DFT results

Calculations on Sc2Ru3In (space group P-3m1) with r2SCAN yield a total magnetic moment per atom of 0.00 μB per atom.